Simulation summary

DFT (r2SCAN) run on alpha-aluminum oxide, N_O, in the q = +3 charge state finished: avg. Bader charge (2 O sites, 2.7 Å from defect center) = -1.67 e, Bader charge on a single O atom at 2.8 Å from the defect centre = -1.68 e, avg. Bader charge (2 O sites, 2.9 Å from defect center) = -1.67 e, Bader charge on a single Al atom at 3.1 Å from the defect centre = 2.51 e, Bader charge on a single O atom at 3.2 Å from the defect centre = -1.67 e
transition-state theory on optB88-vdW//r²SCAN+rVV10 (no better than guessing on published processes) run on bare Mo(110) versus amorphous SiO2 with 4.1 OH per nm², initial uptake of dicarbonyl(methylcyclopentadienyl)(nitrosyl)molybdenum with no inhibitor, precursor at 10 Pa (remark: r2SCAN+rVV10 missed its lab check on sticking probabilities; first steps on ideal surfaces, not a film's selectivity; one patch of a glass that a learned potential made; the slab has a lower form; this approach missed its lab check on selectivity; uptake on Mo(110) may be too high) finished: log10 of the ratio of the uptake rate on Mo(110) to that on SiO₂ at 250 °C = 9.9, log10 of the ratio of the uptake rate on Mo(110) to that on SiO₂ at 350 °C = 9.1
r²SCAN+rVV10 run on AlMe2(OiPr) adsorbed on bare C54-TiSi2(001), coverage 0.64 per nm², intact (remark: the thin slab distorts; the surface is metastable, as it has a lower form; a bond of the surface opens) finished: Q_Bader(adsorbate), net = -0.10 e, change in surface work function due to the adsorbate = -0.36 eV
rev-vdW-DF2 run on cyclo[C(CH₃)(SiI)CHCHCHCH]* → MeCp* + SiI* on Si-terminated PtSi(011) (b < a < c) (remark: the saddle is mainly another motion than the bond's breaking; further bonds break past the saddle) finished: length of the breaking C-Si bond in the transition state = 1.99 Å, magnitude of the imaginary vibrational wavenumber at the saddle point, slab kept rigid = 53 cm⁻¹, total net Bader charge of the adsorbed species in the TS geometry = -0.07 e, ΔE_ZPE‡ for the forward reaction = -0.02 eV
HSE06 ΔSCF on r²SCAN+rVV10 geometries run on (0001)-oriented β-Si₃N₄ with surface concentrations of 6.0 × 10¹⁴ NH₂/cm² and 6.0 × 10¹⁴ NH/cm², surface N atom (bonded to 2 H and Si, and to Hf of the adsorbate; 0.2 Å above the adsorbate-free surface's top heavy atom) beside the adsorbed product of the step N-H* + Hf(NEtMe)4 → N-Hf(NEtMe)3* + HNEtMe, coverage 0.67 × 10¹⁴ cm⁻² (remark: its lab check passed, but had no case like this; the product may have lower forms) finished: N 1s XPS binding energy referred to the vacuum level of the surface before adsorption and calibrated to a single measured peak = 402.62 eV, N 1s relative binding energy (substrate line set to zero) = 2.18 eV
DFT (LDA) run on polar orthorhombic (Pca21) Hf0.5Zr0.5O2 with Cr on 6.25% of the cation sites and compensating vacancies on 1.56% of the O sites, stress-free, one quasi-random Hf15Zr15Cr2O63 cell, uniform polarization reversal with the polar and spacer layers swapping roles (remark: not checked against measurements) finished: energy of the polarization-reversed state with respect to the starting state, for a fixed dopant arrangement = 18.3 meV per formula unit, switched charge density along c divided by two (Ps) = 49.8 μC/cm²
r²SCAN+rVV10 run on amorphous TiO₂ film surface with an areal OH density of 4.1/nm², reaction O-H* + Ti(NMe2)4 → O-Ti(NMe2)3* + HNMe2 (Ti(NMe2)4 = tetrakis(dimethylamido)titanium) at a full inhibitor layer of bis(dimethylamino)dimethylsilane (bound by SiMe2(NMe2)2 + H* → SiC4H12N* + C2H7N; 2.0 per nm²), less one molecule per cell,, 1.46 nm² surface unit cell (remark: not checked against measurements; an unconfirmed saddle; one patch of a glass that a learned potential made) finished: transition-state energy relative to the separated reactants = -0.83 eV, activation barrier from the adsorbed state = 0.78 eV
r²SCAN+rVV10 run on bare, unpassivated NiSi(010) (space group No. 62, Pnma setting, b shortest), surface Ni atom (bonded to 4 Si, and to C and Zn of the adsorbate; 0.2 Å above the adsorbate-free surface's top heavy atom) beside reacted ZnEt2 (split into C2H5Zn (on Ni and Si) and C2H5 (on Si)), coverage 0.44 × 10¹⁴ cm⁻² (remark: the thin slab distorts; the surface is metastable, as it has a lower form; other products may be lower) finished: smallest bonded Ni–Si distance = 2.26 Å, max. Ni-Si bond distance = 2.38 Å, distance from surface Ni to the bonded C atom of the adsorbate = 2.32 Å, distance from surface Ni to the bonded Zn atom of the adsorbate = 2.46 Å
HSE06 on r²SCAN geometries run on a-InGaZnO₄ (cooling rate 3 K/ps), O atom (bonded to 1 Ga and 2 Zn; 2.74 Å from the defect) at an O vacancy holding one H (charge +1; as H on metal; the missing O was bonded to 2 Ga and 1 Zn; nearest metals Ga at 1.8 Å, Ga at 2.0 Å, Zn at 2.7 Å, Zn at 2.9 Å and Zn at 3.2 Å) (remark: such values missed their lab check; a learned potential made the glass) finished: ¹⁷O NMR quadrupolar coupling parameter C_Q = 5.52 MHz
r²SCAN+rVV10 run on 6-cation-layer rutile (P42/mnm) GeO₂(101) slab in vacuum, 2×1 lateral supercell (A = 46 Å²), top and bottom surfaces each carrying 5 H₂O (remark: not checked against measurements) finished: ΔE vs. bulk rutile (P42/mnm) + free H₂O at 0 K = -156.2 meV per cation
r²SCAN+rVV10//rev-vdW-DF2 run on MoHCp adsorbed on Si-terminated hexagonal MoSi2(10-11) (remark: the same calculation in rev-vdW-DF2 missed its lab check) finished: energy of formation from Mo(s), CH₄(g) and H₂(g) = 4.28 eV
r²SCAN+rVV10//rev-vdW-DF2 run on AlH2(iPr-amd) adsorbed on Al/Ni-terminated NiAl(110), iPr-amd: N,N'-diisopropylacetamidinate (remark: the same calculation in rev-vdW-DF2 missed its lab check) finished: E_ads (negative if bound) = -2.74 eV, E_form using solid Al and CH₄, NH₃ and H₂ gases as references = 4.43 eV
ωB97M-V//ωB97X-D3(BJ) run on gaseous TeCl(NMe2), name: chloro(dimethylamido)tellurium (remark: not checked against measurements; spin-contaminated) finished: vertical electron detachment energy of the anion = 3.05 eV
DFT (r2SCAN) run on a-InGaZnO (In:Ga:Zn = 2:1:3), In atom (neighbours O at 2.12, 2.13, 2.17 and 2.26 Å; nearest metal In at 3.16 Å; 2.06 Å from the defect) with the most spin in its sphere at an O vacancy (charge +1; the missing O was bonded to 2 In and 1 Zn; nearest metals In at 2.1 Å, In at 2.3 Å, Zn at 2.3 Å, In at 3.0 Å and In at 3.2 Å) (remark: a learned potential made the glass; this form is never the stable one in HSE06) finished: l = 0 component of the spin population in the atom's PAW augmentation sphere = 0.107 electrons, atomic p spin population (PAW sphere) = 0.072 electrons, d spin density integrated over the atom's PAW sphere = 0.007 electrons
HSE06 on r²SCAN geometries run on a-InGaZnO (In:Ga:Zn = 2:1:1), O atom (bonded to 2 In and 1 Zn at 1.92 to 2.13 Å), defect-free, melt-quenched sample 2 (remark: such values missed their lab check; a learned potential made the glass) finished: ¹⁷O NMR quadrupolar coupling parameter C_Q = 6.44 MHz
r²SCAN with HSE06 band edges run on wurtzite GaN (P63mc), interstitial Ru (remark: a lower state may be missing; less sure for a partly filled d or f shell; a charge may not be stable; the host's gap may be too narrow) finished: acceptor ionization energy (0/−1) = 3.21 eV, (0/−1) defect level below the bottom of the conduction band = 0.01 eV
HSE06 on r²SCAN+rVV10 geometries run on HfO₂ in the orthorhombic Pbcn structure with 6.25% Si substitution on the cation sublattice, epitaxially strained to the (001) plane of the polar phase at -1% biaxial strain, in its own lowest-energy orientation, single Hf₃₀Si₂O₆₄ SQS (remark: not checked against measurements) finished: ΔE vs. polar Pca21 film = -27.9 meV per formula unit
B2GP-PLYP-D3(BJ)//ωB97X-D3(BJ) run on Cl-atom loss on electron ionization of gaseous BCl₂(PH₃) (products: BCl(PH₃)⁺ + Cl + 2 e⁻) (remark: not checked against measurements) finished: thermodynamic energy threshold E_thr at 0 K = 11.16 eV
LAK + Landauer transport run on S at the symmetric Σ5 (210)[001] tilt GB in Mo (bcc), taking the place of molybdenum atoms, 1.13 solute atoms per square nanometre (remark: the same calculation in r2SCAN missed its lab check on pure metals' clean boundaries; may not be converged) finished: RA_doped − RA_clean = 0.042 fΩ m², specific resistance = 1.03 fΩ m², average electron reflection coefficient = 54.7 %, Landauer conductance per unit area = 0.5289 ×10¹⁵ S/m²
DFT (r2SCAN) run on Ti on Ta's site in amorphous Ta50Si20N30, mean over sites (remark: not checked against measurements; a learned potential made the glass; sites were chosen for an easy hop of the host's atom) finished: binding energy to a neighboring Ta vacancy (positive = attractive) = 0.00 eV, hopping barrier to a neighbouring vacant Ta site = 1.20 eV, vacancy-hop activation energy relative to Ta self-diffusion (migration barrier difference minus binding energy) = -0.57 eV
PBEsol + Landauer transport run on CsCl-type RuAl(110)–rock-salt TaN(111)–CsCl-type RuAl(110) trilayer with 3 atomic planes of Ta-terminated TaN, bottom-to-top order, 8:12:8 commensurate interface supercell (surface cells per layer), max. strain 3%, layer-to-layer twist of close-packed rows 7°, then 7° (remark: the same calculation in r2SCAN missed its lab check on sharp joins of pure metals; an idealized interface) finished: specific resistance = 2.59 fΩ m², average electron reflection coefficient = 77.9 %, Landauer conductance per unit area = 0.3012 ×10¹⁵ S/m²
DFT (r2SCAN) run on a-InGaZnO (In:Ga:Zn = 2:3:1), O atom (bonded to 2 Ga and 1 Zn; 3.07 Å from the defect) (the lower in coupling of 2 such) at an O vacancy holding one H (charge +1; as H on metal; the missing O was bonded to 1 In and 2 Ga; nearest metals Ga at 1.8 Å, In at 2.2 Å, Ga at 2.9 Å, Ga at 3.4 Å and Ga at 3.6 Å) (remark: such values missed their lab check; a learned potential made the glass; includes a lasting rearrangement of the glass; the sign means little, as η is near 1) finished: ¹⁷O NMR quadrupolar coupling parameter C_Q = 4.91 MHz, asymmetry ηQ of the quadrupole coupling tensor = 0.91
RPBE on rescaled PBEsol geometries run on platinum (Pt) (Fm3̄m), unsupported nanowire of diameter 0.98 nm with its axis along [110], made, 14 atoms per period (remark: not checked against measurements) finished: energy per atom relative to the bulk crystal at 0 K = 0.595 eV per atom, excess energy per unit nominal surface area at 0 K = 1.50 J m-2
optB88-vdW//rev-vdW-DF2 run on reaction Hf(HN(CH3)2)(N(CH3)2)2(NH)* → Hf(N(CH3)2)2(NH)* + HN(CH3)2* on Hf/N-terminated HfN(100) (remark: this method puts whole depositions too far uphill; the program warned about an electronic state) finished: reaction energy with each species adsorbed separately = 0.05 eV